* KNaH2Te2 in Pm, under uniaxial strain of +2.4% in the [010] direction: GGA-PBE average electron effective mass 0.32 m_0
* Mo2CoNiSi8 in P2/m: GGA-PBE average nearest-neighbor distance at the 8-coordinate Mo site 2.596 Å